{"formula": "SnFe3C", "sg": "Pm-3m", "case": "Pb replacing Sn, site fraction 1/8", "xc": "r2SCAN meta-GGA", "DOS within ~0.4 eV of EF [states/eV per atom]": 0.674, "electron spin polarization in an energy window around EF [%]": -45.88, "total magnetic moment per cell [μB]": 48, "maximum spin magnetic moment on a single atom [μB]": 2.099}
{"formula": "Ga4Zn3PtLa2", "sg": "P-4m2", "xc": "rev-vdW-DF2", "DOS within ~0.4 eV of EF [states/eV per atom]": 0.436}